Calculated properties

Task: estimate the PBEsol result for a (243) slab of Co (Fm-3m) (unreconstructed, vicinal to (111)) (remark: not checked against measurements).
Answer: surface energy σ 2.84 J/m²
In the lab, Co (Fm-3m) shows a mean surface energy of 2.282 J/m² (high temperature, near melting point).